a free-standing (001) film of 6 cation layers cut from antipolar orthorhombic (Pbca) HfO2, indexed on a 10.0 × 5.2 × 5.0 Å cell, with 2 HF taken up on each face per 52 Å² cell / LDA on r2SCAN+rVV10 geometries (remark: not checked against measurements; sensitive to the arrangement of H) / magnitude of the difference between its faces' vacuum levels 0.00 eV